Computed values

CH₂CCCH₂CHC(a) → CH₂CCCHCHC(a) + H(a) on the Ir(211) facet was studied in r²SCAN+rVV10//rev-vdW-DF2 (remark: not checked against measurements), where its surface reaction energy ΔE, each adsorbate in its own cell equals -0.42 eV.
the reaction SiF(CH3)2* → Si(CH3)2* + F* on Ru(0001) was studied in optB88-vdW//rev-vdW-DF2 (remark: not checked against measurements), where its surface reaction energy ΔE, each adsorbate in its own cell equals 0.63 eV.
Within r²SCAN+rVV10//rev-vdW-DF2, the reaction C2H2* → CHC* + H* on Si-terminated hexagonal MoSi2(10-11) (remark: not checked against measurements) is found to have a surface reaction energy ΔE, each adsorbate in its own cell of 0.05 eV.
Within rev-vdW-DF2//r²SCAN+rVV10, the reaction C6H13S* + H2 → HexSH + H* at a full inhibitor layer of hexanethiol (bound by HexSH → C6H13S* + ½ H2; 6.1 per nm²) on bare (110) face of tungsten (1.48 nm² supercell) (remark: r2SCAN+rVV10 missed its lab check on layers' densities and losses; the reference surface relaxed to a lower form) is found to have a reaction energy from the separated reactants to the separated products of 1.95 eV.
I abstraction from CuI* by Al(N(CH₃)₂)3* to produce Cu* and Al(N(CH₃)₂)3I* on the Al-terminated θ-CuAl₂(001) slab was studied in r²SCAN+rVV10//rev-vdW-DF2 (remark: this method puts whole depositions too far uphill; the surface itself rearranges), where its surface reaction energy ΔE, each adsorbate in its own cell equals -0.02 eV.
Within r²SCAN+rVV10, the reaction [C5H7O2]* + Mo(NtBu)2(NMe2)2 → NMe2* + [C5H7O2]Mo(NtBu)2(NMe2)* (Mo(NtBu)2(NMe2)2 = bis(tert-butylimido)bis(dimethylamido)molybdenum) at a full inhibitor layer of acetylacetone (enol) (bound by Hacac → C5H7O2* + ½ H2; 3.4 per nm²), less one molecule per cell, on TiN(100) (clean surface) (1.78 nm² supercell) (remark: not checked against measurements; other bonds change too) is found to have an adsorbed-product state energy with respect to the isolated reactants of 0.34 eV.
the Mo(OH)Cl₄* + H* → MoCl₄* + H₂O* step on the (321) surface of Mo was studied in optB88-vdW//rev-vdW-DF2 (remark: this method puts whole depositions too far uphill), where its surface reaction energy ΔE, each adsorbate in its own cell equals 0.86 eV.
The reaction AlMe3 → AlMe2* + Me* (dissociative adsorption) on bare α-Al2O3(0001) (1.37 nm² supercell) was studied in RPBE//r²SCAN+rVV10 (remark: not checked against measurements; the path is probably at a poor site), where its energy of reaction from isolated reactants to product equals -1.51 eV.
the elementary step CH₃O* + * → CH₃* + O* on TaSi₂(101̄2) with Si termination was studied in r²SCAN+rVV10//rev-vdW-DF2 (remark: not checked against measurements; the surface itself rearranges), where its surface reaction energy ΔE, each adsorbate in its own cell equals -1.36 eV.
Within r²SCAN+rVV10//rev-vdW-DF2, the elementary step H₂O* → OH* + H* on CO-covered Rh(111) with 9.9 preadsorbed CO per nm² (surface cell area 1.01 nm²) (remark: not checked against measurements; the slab's lower magnetic state isn't used) is found to have a surface reaction energy ΔE, each adsorbate in its own cell of 0.62 eV.
The reaction N-H* + Ru(EtCp)2 → N-Ru(EtCp)* + EtCpH (Ru(EtCp)2 = bis(ethylcyclopentadienyl)ruthenium) on (3 NH₂ + 1 NH₃) per 4 top Al atoms on AlN(0001) (1.00 nm² supercell) was studied in rev-vdW-DF2//r²SCAN+rVV10 (remark: not checked against measurements; the polar slab has an unscreened field), where its reaction energy from the separated reactants to the separated products equals 1.05 eV.
Within rev-vdW-DF2, the elementary step H₂O(ads) + Br(ads) → HBr(ads) + OH(ads) on the Si-terminated (110) surface of Mo₃Si (remark: not checked against measurements) is found to have a surface reaction energy ΔE, each adsorbate in its own cell of 0.70 eV.
Within optB88-vdW//rev-vdW-DF2, the surface reaction Al(N(CH₃)₂)(acac)(ads) → Al(N(CH₃)₂)(ads) + acac(ads) on NiAl(110) with Al/Ni termination (acac: acetylacetonate) (remark: this method puts whole depositions too far uphill) is found to have a surface reaction energy ΔE, each adsorbate in its own cell of 1.54 eV.
Within RPBE//rev-vdW-DF2, the reaction AlH2(acac)* → AlH(acac)* + H* on Ni(111) (acac: acetylacetonate) (remark: this method puts whole depositions too far uphill; a bond is so stretched that an adsorbate may be little more than its pieces; a pose with a barely broken bond is lower) is found to have a surface reaction energy ΔE, each adsorbate in its own cell of -1.61 eV.
Within rev-vdW-DF2//r²SCAN+rVV10, the reaction Ru(C6H6)(chd·H)* + H2 → RuH(C6H6)(chd·H)* + H* (with that H on an atom that held the fragment) on methylated amorphous SiO2 (a model of SiOCH), with 2.8 Si-CH3 and 1.4 OH per nm², carrying the product of O-H* + Ru(C6H6)(chd) → O-Ru(C6H6)(chd·H)* (1.45 nm² supercell) (remark: not checked against measurements; a product has no bond to the surface, and might desorb; one patch of a glass that a learned potential made; other bonds change too; the slab may have a lower form) is found to have an adsorbed-product state energy with respect to the isolated reactants of -0.38 eV.
The reaction H* + H* → H2(g) (recombinative desorption) at the two atoms of one dimer (Ge-H and Sn-H) on Ge(001)-(2×1):H (2.56 nm² surface cell) was studied in HSE06-D3(BJ)//r²SCAN+rVV10 (remark: not checked against measurements; the surface rearranged as it relaxed), where its ΔE_rxn (separated products) equals 1.04 eV, its reaction energy to the adsorbed products, before desorption equals 0.94 eV and its desorption energy of the gaseous product equals 0.10 eV.
Within RPBE//rev-vdW-DF2, splitting of SiClCH₃* into CH₃* + SiCl* on the mixed cobalt/silicon-terminated CoSi(100) surface (remark: not checked against measurements) is found to have a surface reaction energy ΔE, each adsorbate in its own cell of 0.41 eV.
The reaction Ge-H* + PH3 → Ge-PH2* + H2 on Ge(100) (2×1) reconstructed surface with every dimer atom capped by one H (1.28 nm² supercell) was studied in r²SCAN+rVV10 (remark: not checked against measurements), where its adsorbed-product state energy with respect to the isolated reactants equals -0.34 eV, its reaction energy from the separated reactants to the separated products equals -0.32 eV and its desorption energy of the gaseous by-product equals 0.02 eV.
Within r²SCAN+rVV10//rev-vdW-DF2, the reaction CH₃CHCH₂(a) → CH₃CCH₂(a) + H(a) on Al-terminated γ-TiAl(110) (remark: not checked against measurements; the slab's lower magnetic state isn't used) is found to have a surface reaction energy ΔE, each adsorbate in its own cell of -0.50 eV.
Within HSE06-D3(BJ)//r²SCAN+rVV10, the etch step *Hf + *NH2 + HF(g) + HF(g) → *Hf-F + HF(g) + NH3(g) (HF turning NH2 into NH3, with a second HF as the proton's relay) on aminated (001) monoclinic HfO₂ covered by 3.8 bridging NH₂ and 3.8 bridging OH per square nanometre (1.06 nm² surface cell) (remark: not checked against measurements; the surface is metastable, as it has a lower form) is found to have a reaction energy from the separated reactants to the separated products of -0.21 eV and an E_rxn at the best site found, isolated reactants to isolated products of -0.94 eV.
Within rev-vdW-DF2, CHNH₂* dissociation to CHNH* and H* on C54-phase TiSi₂(131) with mixed Si/Ti termination (indexed with a < b < c) (remark: not checked against measurements) is found to have a surface reaction energy ΔE, each adsorbate in its own cell of -0.08 eV.
The etch step (*NH)(*O)SiF2 + H2O(g) → (*NH)SiF2(OH) + *OH (H2O breaking the Si-O back bond; once the site has reacted with 1 HF) on a-Si₂N₂O with coverages of 1.7 nm⁻² for NH₂, 3.4 nm⁻² for OH and 3.4 nm⁻² for NH (at the Si that starts bonded to F at 1.58, F at 1.60, O at 1.62 and N at 1.68 Å, whose 1.62 Å bond breaks, 1.18 nm² cell) was studied in HSE06-D3(BJ)//r²SCAN+rVV10 (remark: not checked against measurements; its edge-sharing tetrahedra may be unusually reactive; one patch of a glass that a learned potential made; one site of one small amorphous model; the surface is metastable, as it has a lower form), where its E(product) − E(separated reactants) equals 0.16 eV.
the elementary step SiHI₂* + * → SiHI* + I* on CoSi₂(111) with Si termination was studied in rev-vdW-DF2 (remark: not checked against measurements), where its surface reaction energy ΔE, each adsorbate in its own cell equals -0.44 eV.
HCN* dissociation to CN* and H* on NiSi(010) with mixed Ni/Si termination (indexed with b < a < c) was studied in r²SCAN+rVV10//rev-vdW-DF2 (remark: not checked against measurements), where its surface reaction energy ΔE, each adsorbate in its own cell equals 0.10 eV.